Computed values

Al3Sc(111) slab with one Zr atom substituted at the Sc site 4.9 Å below its Al/Sc-terminated surface by rev-vdW-DF2 -> signed vertical distance of Zr above the clean slab's top atoms -4.92 Å, off-site relaxation distance of zirconium 0.00 Å, nearest Zr–Al separation 2.90 Å, Bader net atomic charge Q(Zr) 0.74 e, largest host-lattice atomic displacement u_max 0.01 Å
Zr in place of one Ni atom 0.3 Å below the Ni/Si-terminated NiSi(111) surface, axes b < a < c, Zr relaxes off the site by rev-vdW-DF2 (remark: a host atom moved far off its site) -> signed vertical distance of Zr above the clean slab's top atoms -0.32 Å, off-site relaxation distance of zirconium 1.08 Å, nearest Zr–Si separation 2.53 Å, nearest Zr–Ni separation 3.04 Å, Bader net atomic charge Q(Zr) 1.34 e, largest host-lattice atomic displacement u_max 1.42 Å